1. Ca2Sc2Sb2O in I4/mmm: r2SCAN electronic DOS at the Fermi energy 0.48 per eV per atom
2. InMo4O6 in P4/mbm: r2SCAN+U electronic DOS at the Fermi energy 0.14 per eV per atom
3. LuCoGe2 in Cmcm: r2SCAN electronic DOS at the Fermi energy 0.40 per eV per atom
4. Ag14ZnSi in Amm2: r2SCAN electronic DOS at the Fermi energy 0.30 per eV per atom
5. SrCaAgGe in F-43m: r2SCAN electronic DOS at the Fermi energy 0.54 per eV per atom
6. Ba3In2Ge4 in C2/m: r2SCAN electronic DOS at the Fermi energy 0.44 per eV per atom
7. Sr2La3CoFe4O15 in R3m: r2SCAN+U electronic DOS at the Fermi energy 0.042 per eV per atom
8. SnNbSe2 in P-6m2: r2SCAN electronic DOS at the Fermi energy 0.31 per eV per atom
9. La2Cu2Ga in Cmmm: r2SCAN electronic DOS at the Fermi energy 0.67 per eV per atom
10. Ba3In2Ge3 in Cmcm: r2SCAN electronic DOS at the Fermi energy 0.18 per eV per atom
11. Mg2MoB6 in P6/mmm: r2SCAN electronic DOS at the Fermi energy 0.13 per eV per atom
12. EuRhAl4Si2 in P4/mmm: r2SCAN electronic DOS at the Fermi energy 0.28 per eV per atom
13. Sc3Br7Cl in Cm: r2SCAN+rVV10 electronic DOS at the Fermi energy 0.40 per eV per atom
14. La2MgCo2 in P4/mbm: r2SCAN electronic DOS at the Fermi energy 0.59 per eV per atom
15. WPt12Zn3 in P4/mmm: r2SCAN electronic DOS at the Fermi energy 0.79 per eV per atom
16. Sr2MgNiIn6 in P-3m1: r2SCAN electronic DOS at the Fermi energy 0.45 per eV per atom
17. Ag12Sb4S13 in I-43m: r2SCAN electronic DOS at the Fermi energy 0.85 per eV per atom
18. Rh3PtZn4 in R-3m: r2SCAN electronic DOS at the Fermi energy 0.37 per eV per atom
19. Ca4In2Sn5 in P2/m: r2SCAN electronic DOS at the Fermi energy 0.39 per eV per atom
20. LaNiZnAl in R3m: r2SCAN electronic DOS at the Fermi energy 0.80 per eV per atom
21. CoZnIn in Pmmm: r2SCAN electronic DOS at the Fermi energy 0.28 per eV per atom
22. Sr2Rh4ZnSn3 in P-4m2: r2SCAN electronic DOS at the Fermi energy 0.44 per eV per atom
23. ErCoGe2 in Cmcm: r2SCAN electronic DOS at the Fermi energy 0.41 per eV per atom
24. Ba2Sr5Sb3O2 in I4/mmm: r2SCAN+rVV10 electronic DOS at the Fermi energy 0.40 per eV per atom